Calculated properties

Mg2Pd3Sn [P-3m1]
functional: DFT-r2SCAN
elastic shear modulus: 39.5 GPa
E-modulus: 107 GPa
Poisson's ratio: 0.35
ρ: 8.22 g/cm^3
bulk modulus of elasticity: 119 GPa
universal anisotropy index A^U: 2.4